Simulation summary

Q: What does r²SCAN give for tetragonal Ca2MgInO [P4/mmm, #123]?
A: The density is 3.756 g/cm³, the mean distance to the nearest neighbour is 2.489 Å, the lattice constant a is 4.961 Å, the lattice constant c is 4.227 Å, the mean distance from Ca to its 2 nearest neighbours is 2.480 Å and the mean distance from Mg to its 2 nearest neighbours is 2.114 Å.

Q: What does PBEsol0 give for Ga2Al4P3Sb3 [P-4m2]?
A: The calculated widest gap near the Fermi level is 1.599 eV and the calculated gap between filled and empty levels is 1.599 eV.

Q: What does r²SCAN give for Zr replacing Ta in trigonal Ta2NbB6 [P-31m, #162] (1 of 6 replaced)?
A: The substitution energy is -1.12 eV.

Q: What does r²SCAN give for a neutral H interstitial in tetragonal K2GeCl6 [I4/m, #87] (supercell size: 36 atoms)?
A: The calculated gap between filled and empty levels is 0.315 eV.

Task: estimate the LDA result for Bi replacing Hg in trigonal HgO [P3_221, #154] (1 of 12 replaced).
Answer: substitution energy -1.30 eV

Task: estimate the MACE-MPA-0 (machine-learned potential) result for Cd substituting for Mn in MnNi3 [P63/mmc] (1 in 6).
Answer: substitution energy 1.13 eV

Q: What does PBEsol+DMFT give for a neutral Ti monovacancy (site 2 of 2) in tetragonal ordered TiCoNiGa0.5Al0.5 [P-4m2, #115] (supercell size: 32 atoms)?
A: The largest lasting moment of a d shell in the paramagnet is 0.488 μB and the largest instantaneous moment of a d shell is 1.593 μB.

Task: estimate the HSE result for a rhombohedral Li2CaAg2P2(10-11) slab [R-3m, #166] (film 3.6 angstroms in thickness) (remark: doubtful: it includes the strain energy of another functional's geometry).
Answer: surface energy 0.96 J/m2

Q: What does LDA give for Nb replacing Si in orthorhombic Si2N2O [Cmc2_1, #36] (1 of 16 replaced) (remark: doubtful: differences from other cells or methods may come from unequal k-meshes, smearings or other settings)?
A: The largest spin moment on one atom is 0.745 μB.

Q: What does sX-LDA give for an AuCu3-type YPd3(111) slab (film 11.7 angstroms in thickness)?
A: The work function is 4.15 eV.

Task: estimate the HISS result for In3Ga2P4Sb [Cm].
Answer: mean electron effective mass 0.10 m_e

Q: What does LDA give for a tetragonal UBi2(100) slab [P4/nmm, #129] (film 11.0 angstroms in thickness) (remark: not the ground state)?
A: The density of states within about 0.2 eV of the Fermi level is 3.454 states/eV per atom, the spin polarisation near the Fermi level is 84.96 % and the largest spin moment on one atom is 2.210 μB.

Q: What does rev-vdW-DF2 give for a sheet of rhombohedral Zr3NbSe8 [R-3m, #166] (2L)?
A: The density of states within about 0.2 eV of the Fermi level is 0.384 states/eV per atom.

Task: estimate the r²SCAN result for a neutral Ir monovacancy (site 4 of 5) in monoclinic RuIr [Cm, #8] (supercell size: 30 atoms).
Answer: density of states within about 0.4 eV of the Fermi level 0.934 states/eV per atom

Q: What does r²SCAN give for trigonal Nb3V2C2N3 [P3m1, #156]?
A: The lattice constant a is 2.918 Å and the lattice constant c is 13.87 Å.

Q: What does r²SCAN give for a neutral Rh antisite on the P site (next to 3 Hf and 6 Rh) in trigonal HfRhP [P31m, #157] (27-atom simulation cell, with respect to the elemental phases)?
A: The formation energy is 2.01 eV.

Task: estimate the GGA-PBEsol result for the (001) surface of Hf3Se4 [C2/m] (11.8 Å film).
Answer: calculated band gap 0.00 eV

Q: What does EV93 give for a tetragonal Y2Ti2O5S2(101) slab [I4/mmm, #139] (film 3.7 angstroms in thickness)?
A: The ionization energy is 5.58 eV.

Q: What does SevenNet-0 (machine-learned potential) give for monoclinic Cs4IrSO3 [Cm, #8] (remark: doubtful: the cell and its end members may not have kept one structure)?
A: The energy of mixing from Cs4IrO4 and Cs4IrS4 in the C2/m structure is 18.79 meV/atom.

Q: What does r2SCAN+rVV10 give for a cubic MnCu2In(110) slab [Fm-3m, #225] (film 4.3 angstroms in thickness)?
A: The net magnetic moment is 1.12 μB/atom.

Q: What does GGA-PBEsol give for a (110) film of Co4Cu (slab thickness ca. 12 Å, Miller indices {210} in the underlying cubic lattice, Ru substitution at the outermost Co positions)?
A: The density of states within about 0.2 eV of the Fermi level is 1.009 states/eV per atom, the spin polarisation near the Fermi level is -38.80 % and the largest spin moment on one atom is 1.695 μB.

In experiments on undoped SiO2 (amorphous), the band gap is 9.1 eV.
Q: What does LDA give for As replacing Si (site 1 of 2) in keatite (SiO2) (1 of 12 replaced)?
A: The calculated widest gap near the Fermi level is 3.090 eV and the calculated gap between filled and empty levels is 0.550 eV.

Q: What does r²SCAN give for trigonal AgMnSe2 [P-3m1, #164]?
A: The lattice constant a is 3.818 Å, the lattice constant c is 6.432 Å, the density is 6.558 g/cm³, the mean distance to the nearest neighbour is 2.682 Å and the shortest distance between two atoms is 2.631 Å.

Q: What does v2-sregTM give for Pb substituting for Al (site 3 of 3) in TiAl2 [Cmmm] (1 in 24)?
A: The density of states within about 0.4 eV of the Fermi level is 0.468 states/eV per atom.